orthorhombic intermetallic SrCaAuZn(010) slab (Amm2), 4.3 Å film
functional: DFT-r2SCAN
mean distance to the nearest neighbour: 2.828 Å
distance between the film's outermost nuclei: 3.430 Å
shortest distance between two atoms: 2.596 Å

Ta2NbRu2Cu (P4mm), (110) surface, 6.4 Å film
functional: DFT-r2SCAN
mean distance to the nearest neighbour: 2.596 Å
distance between the film's outermost nuclei: 4.680 Å
shortest distance between two atoms: 2.519 Å

tetragonal intermetallic MgAuZn<sub>2</sub>(100) slab (I4/mmm), 6.0 Å film
functional: DFT-r2SCAN
mean distance to the nearest neighbour: 2.735 Å
distance between the film's outermost nuclei: 4.498 Å
shortest distance between two atoms: 2.700 Å

tetragonal intermetallic Ru<sub>2</sub>NiCu(110) slab (P4/mmm), 3.6 Å film
functional: DFT-r2SCAN
mean distance to the nearest neighbour: 2.440 Å
distance between the film's outermost nuclei: 1.775 Å
shortest distance between two atoms: 2.384 Å

intermetallic PdPb<sub>2</sub>, (100)-oriented film, about 14 Å thick, with In for the outermost Pb
functional: DFT-PBEsol
mean distance to the nearest neighbour: 2.819 Å
height between the outermost atoms: 12.35 Å
distance from a replaced site to the nearest atom of the rest of the film: 2.720 Å

orthorhombic Cu<sub>2</sub>SiS<sub>3</sub>(110) slab (Cmc2<sub>1</sub>), 5.4 Å film
functional: DFT-HSE06
mean distance to the nearest neighbour: 2.136 Å
distance between the film's outermost nuclei: 4.094 Å
shortest distance between two atoms: 2.051 Å

rhombohedral intermetallic Nb<sub>6</sub>Cr<sub>7</sub>(10-11) slab (R-3m), 8.3 Å film
functional: DFT-r2SCAN
mean distance to the nearest neighbour: 2.434 Å
distance between the film's outermost nuclei: 7.322 Å
shortest distance between two atoms: 2.020 Å

tetragonal intermetallic Ag<sub>3</sub>In(100) slab (I4/mmm), 4.2 Å film
functional: DFT-PBEsol
mean distance to the nearest neighbour: 2.858 Å
distance between the film's outermost nuclei: 2.367 Å
shortest distance between two atoms: 2.843 Å

C14 Be<sub>2</sub>Re(10-10) slab, 7.5 Å film
functional: DFT-PBEsol
mean distance to the nearest neighbour: 2.245 Å
distance between the film's outermost nuclei: 6.389 Å
shortest distance between two atoms: 2.064 Å

orthorhombic CaAg<sub>2</sub>SiSe<sub>4</sub>(100) slab (I222), 14.1 Å film
functional: DFT-r2SCAN
mean distance to the nearest neighbour: 2.481 Å
distance between the film's outermost nuclei: 13.49 Å
shortest distance between two atoms: 2.275 Å

monoclinic Ti<sub>3</sub>Sn<sub>2</sub>N<sub>5</sub> (titanium tin nitride) (C2/m), (100) surface plane, 5.0 Å film
functional: DFT-PBEsol
mean distance to the nearest neighbour: 2.039 Å
distance between the film's outermost nuclei: 3.917 Å
shortest distance between two atoms: 1.904 Å

Hf2NiGe2 (C2/m), (010) surface, 3.9 Å film
functional: DFT-r2SCAN
mean distance to the nearest neighbour: 2.546 Å
distance between the film's outermost nuclei: 2.692 Å
shortest distance between two atoms: 2.455 Å

tetragonal Hf<sub>2</sub>WSi<sub>2</sub> (hafnium tungsten silicide) (P4/mbm), (100) surface plane, 16.5 Å film
functional: DFT-r2SCAN
mean distance to the nearest neighbour: 2.550 Å
distance between the film's outermost nuclei: 15.33 Å
shortest distance between two atoms: 2.404 Å

tetragonal Ni<sub>2</sub>ZrGe<sub>2</sub> (nickel zirconium germanide) (P4/nmm), (100) surface plane, 5.7 Å film
functional: DFT-r2SCAN
mean distance to the nearest neighbour: 2.411 Å
distance between the film's outermost nuclei: 4.696 Å
shortest distance between two atoms: 2.258 Å

orthorhombic MgHg<sub>2</sub>Zn<sub>2</sub>Te<sub>5</sub> (magnesium mercury zinc telluride) (Imm2), (100) surface plane, 6.7 Å film
functional: DFT-HSE06
mean distance to the nearest neighbour: 2.703 Å
distance between the film's outermost nuclei: 5.064 Å
shortest distance between two atoms: 2.619 Å

orthorhombic PtPdSi<sub>2</sub> (platinum palladium silicide) (Pmc2<sub>1</sub>), (010) surface plane, 6.0 Å film
functional: DFT-r2SCAN
mean distance to the nearest neighbour: 2.373 Å
distance between the film's outermost nuclei: 4.665 Å
shortest distance between two atoms: 2.345 Å

LaPdGe<sub>2</sub> (lanthanum palladium germanide), (001)-oriented film, about 9 Å thick, with Lu for the outermost La
functional: DFT-PBEsol
mean distance to the nearest neighbour: 2.632 Å
height between the outermost atoms: 6.758 Å
distance from a replaced site to the nearest atom of the rest of the film: 2.978 Å

orthorhombic Rb<sub>2</sub>LiVS<sub>4</sub> (rubidium lithium vanadium sulfide) (Fddd), (010) surface plane, 6.5 Å film
functional: DFT-HSE06
mean distance to the nearest neighbour: 2.426 Å
distance between the film's outermost nuclei: 4.913 Å
shortest distance between two atoms: 2.109 Å

trigonal KBiS<sub>2</sub> (potassium bismuth sulfide) (P-3m1), (10-10) surface plane, 14.0 Å film
functional: DFT-r2SCAN
mean distance to the nearest neighbour: 2.784 Å
distance between the film's outermost nuclei: 12.54 Å
shortest distance between two atoms: 2.572 Å

orthorhombic intermetallic Ba<sub>3</sub>Sr(001) slab (Cmcm), 6.8 Å film
functional: DFT-r2SCAN
mean distance to the nearest neighbour: 4.148 Å
distance between the film's outermost nuclei: 3.535 Å
shortest distance between two atoms: 4.127 Å

monoclinic Mg<sub>2</sub>GaGe (magnesium gallium germanide) (P2<sub>1</sub>/m), (010) surface plane, 6.0 Å film
functional: DFT-r2SCAN
mean distance to the nearest neighbour: 2.634 Å
distance between the film's outermost nuclei: 4.449 Å
shortest distance between two atoms: 2.496 Å

monoclinic Sr<sub>3</sub>RuC<sub>4</sub> (strontium ruthenium carbide) (C2/m), (010) surface plane, 3.7 Å film
functional: DFT-r2SCAN
mean distance to the nearest neighbour: 1.862 Å
distance between the film's outermost nuclei: 4.431 Å
shortest distance between two atoms: 1.281 Å

tetragonal UOS(100) slab (P4/nmm), 5.6 Å film
functional: DFT-PBEsol
mean distance to the nearest neighbour: 2.379 Å
distance between the film's outermost nuclei: 5.288 Å
shortest distance between two atoms: 2.108 Å

tetragonal BaRh<sub>2</sub>GeP(100) slab (I4mm), 8.0 Å film
functional: DFT-r2SCAN
mean distance to the nearest neighbour: 2.509 Å
distance between the film's outermost nuclei: 6.905 Å
shortest distance between two atoms: 2.246 Å

monoclinic Y<sub>6</sub>N<sub>5</sub>F(010) slab (C2/m), 10.3 Å film
functional: DFT-r2SCAN
mean distance to the nearest neighbour: 2.302 Å
distance between the film's outermost nuclei: 9.150 Å
shortest distance between two atoms: 2.215 Å

monoclinic intermetallic Ru<sub>2</sub>Rh<sub>3</sub>Pt<sub>4</sub>(001) slab (C2/m), 11.6 Å film
functional: DFT-r2SCAN
mean distance to the nearest neighbour: 2.629 Å
distance between the film's outermost nuclei: 9.525 Å
shortest distance between two atoms: 2.590 Å

rhombohedral Al<sub>5</sub>PSb<sub>4</sub>(11-20) slab (R3m), 4.3 Å film
functional: DFT-HSE06
mean distance to the nearest neighbour: 2.516 Å
distance between the film's outermost nuclei: 2.858 Å
shortest distance between two atoms: 2.292 Å

Y4SeS2 (R-3m), (11-20) surface, 5.8 Å film
functional: DFT-r2SCAN
mean distance to the nearest neighbour: 2.682 Å
distance between the film's outermost nuclei: 4.277 Å
shortest distance between two atoms: 2.603 Å

rhombohedral intermetallic Co<sub>3</sub>PdNi(11-20) slab (R3m), 6.4 Å film
functional: DFT-PBEsol
mean distance to the nearest neighbour: 2.374 Å
distance between the film's outermost nuclei: 5.500 Å
shortest distance between two atoms: 2.296 Å

tetragonal intermetallic La<sub>4</sub>YGa<sub>5</sub>(101) slab (P4/mmm), 3.6 Å film
functional: DFT-r2SCAN
mean distance to the nearest neighbour: 2.954 Å
distance between the film's outermost nuclei: 4.034 Å
shortest distance between two atoms: 2.852 Å

matlockite-type BaFI(100) slab (P4/nmm), 9.2 Å film
functional: DFT-PBEsol
mean distance to the nearest neighbour: 2.878 Å
distance between the film's outermost nuclei: 7.312 Å
shortest distance between two atoms: 2.545 Å

monoclinic Y<sub>5</sub>ZrN<sub>6</sub> (yttrium zirconium nitride) (C2/m), (010) surface plane, 10.2 Å film
functional: DFT-r2SCAN
mean distance to the nearest neighbour: 2.240 Å
distance between the film's outermost nuclei: 8.423 Å
shortest distance between two atoms: 2.074 Å